Simulation summary

Calculations on ordered CuAlSe0.5S1.5(001) surface (C2) (S termination above Al, from the bulk band edges) with HSE06 yield an electron affinity of 3.55 eV.